Computed values

formula, symmetry, theory, Re(ε) at 633 nm, imaginary part of the relative permittivity at 633 nm
Au2AlBi, "R-3m, #166", r2SCAN, -16, 24
MgNi2In, "P4/mmm, #123", r2SCAN, -3.1, 10
VMnRuGe, "F-43m, #216", r2SCAN, 22, 47
Nb3WMn4, "Pmmm, #47", r2SCAN, 15, 48
V2Ir5Pt, Amm2, r2SCAN, 15, 53
Mg2Pd3Al2, "R-3m, #166", r2SCAN, -15, 13
Sc6Ni5Pt, "Cmmm, #65", r2SCAN, -1.4, 6.7
Sc5IrPt4, "P4/mmm, #123", r2SCAN, -7.8, 8.0
Ta3Nb2Al, "Cmmm, #65", r2SCAN, 0.37, 32
Ca2Zn3In, Fmmm, r2SCAN, -14, 9.8
V2GaC, R3m, r2SCAN, 4.1, 19
BaPd3Cu2, "P6/mmm, #191", r2SCAN, 3.0, 21